{"formula": "In2Ga2AlP5 (0 1 0) surface", "sg": "#8", "case": "4.0 Å film", "xc": "HSE06@PBE", "calculated direct band gap [eV]": 2.787}